With transition-state theory on ωB97M-V//r²SCAN+rVV10, we obtain for the reaction O-[C5H13O2Si]* + HfCl4 → O-HfCl3* + [C5H13O2Si]Cl at a full inhibitor layer of trimethoxy(propyl)silane (bound by Si(nPr)(OMe)3 + H* → SiC5H13O2* + CH4O; 2.8 per nm²) on amorphous SiO2 with 4.1 OH per nm² (1.45 nm² cell, gas at 10 Pa) (remark: not checked against measurements; one patch of a glass that a learned potential made; the slab has a lower form; with estimated vibrations) a log10 of the forward rate constant from the adsorbed state (s⁻¹) at 250 °C of -11.7.